Simulation summary

formula	symmetry	case	functional	remark	result
orthorhombic HfTi2Cu2NiAl3	Amm2	-	AM05	-	density of states N(E) averaged over approximately E_F ± 0.2 eV 0.552 states/eV per atom
orthorhombic Ti2NbAl3	Cmmm	-	LDA	-	density of states N(E) averaged over approximately E_F ± 0.2 eV 0.692 states/eV per atom
monoclinic CGeSi6	Cm	-	r²SCAN	-	density of states N(E) averaged over approximately E_F ± 0.2 eV 0.033 states/eV per atom
HfZr2VN4	P-6m2	-	PBEsol	-	density of states N(E) averaged over approximately E_F ± 0.2 eV 0.488 states/eV per atom; modulus of rigidity (Hill average) 141.1 GPa; VRH-averaged elastic modulus E 361.4 GPa; c11 489.4 GPa; c12 158.3 GPa; c13 157.2 GPa
tetragonal ZnTi2Mo	P4/mmm	-	r²SCAN	-	density of states N(E) averaged over approximately E_F ± 0.2 eV 0.912 states/eV per atom; Fermi-surface average of v_F 3.310 10⁵ m/s; direction-averaged Drude plasma frequency 4.519 eV; intraband plasma frequency ω_p (E ∥ ab) 4.769 eV; orientationally averaged ρλ figure of merit 9.494 10⁻¹⁶ Ω m²; basal-plane resistivity scaling figure of merit (ρ_0λ) 8.514 10⁻¹⁶ Ω m²
Ta2CO	P4/mmm	-	rev-vdW-DF2	-	density of states N(E) averaged over approximately E_F ± 0.2 eV 0.491 states/eV per atom; Fermi-surface average of v_F 6.213 10⁵ m/s
hexagonal aluminum diboride	P6/mmm	[0001] axis strained by +1%, remaining dimensions unchanged	HSE06	-	density of states N(E) averaged over approximately E_F ± 0.2 eV 0.110 states/eV per atom; ΔE vs. the undeformed cell 0.956 meV per atom; stress along the uniaxial loading direction (positive for tension) 3.626 GPa
orthorhombic Ta3Mo	Immm	-	PBEsol	-	density of states N(E) averaged over approximately E_F ± 0.2 eV 0.926 states/eV per atom; Fermi-surface average of v_F 4.933 10⁵ m/s; direction-averaged Drude plasma frequency 6.843 eV; orientationally averaged ρλ figure of merit 6.489 10⁻¹⁶ Ω m²
B2 TiCo	-	biaxially strained by +1% in the (110) plane	r2SCAN+SOC	-	density of states N(E) averaged over approximately E_F ± 0.2 eV 0.600 states/eV per atom; maximum spin magnetic moment on a single atom 1.389 Bohr magnetons; largest absolute orbital contribution to an atom's magnetic moment 0.040 Bohr magnetons
Pt2InSn	P4/mmm	on the lattice of Rh2InSn	r²SCAN	-	density of states N(E) averaged over approximately E_F ± 0.2 eV 0.289 states/eV per atom; Fermi-surface average of v_F 9.636 10⁵ m/s; direction-averaged Drude plasma frequency 7.214 eV; intraband plasma frequency ω_p (E ∥ ab) 6.858 eV; free-carrier plasma energy in the c direction 7.877 eV; orientationally averaged ρλ figure of merit 10.03 10⁻¹⁶ Ω m²
tetragonal CsCo2P2	I4/mmm	[001] axis strained by +1.6%, remaining dimensions unchanged	LDA	-	density of states N(E) averaged over approximately E_F ± 0.2 eV 0.526 states/eV per atom
CrSnO2	P63/mmc	+1.5% biaxial strain in the (11-20) plane, other dimensions held	PBEsol	doubtful: the average over energy may be far from the value at the Fermi level itself, and can even change the other way	density of states N(E) averaged over approximately E_F ± 0.2 eV 0.172 states/eV per atom; spin polarisation near the Fermi level 42.18 %
Mo2SSe2Te	P3m1	-	BEEF-vdW	-	density of states N(E) averaged over approximately E_F ± 0.2 eV 0.431 states/eV per atom
CrNi2	Cmcm	on the lattice of WNi2	r2SCAN+rVV10	-	density of states N(E) averaged over approximately E_F ± 0.2 eV 0.892 states/eV per atom
orthorhombic Rh2CuZn3	Cmmm	-	optB88-vdW	-	density of states N(E) averaged over approximately E_F ± 0.2 eV 0.188 states/eV per atom
YPd2ZnGa2	P-3m1	-	PBEsol	-	density of states N(E) averaged over approximately E_F ± 0.2 eV 0.427 states/eV per atom; modulus of rigidity (Hill average) 25.61 GPa; VRH-averaged elastic modulus E 71.15 GPa; c11 195.9 GPa; c12 98.50 GPa; c13 74.30 GPa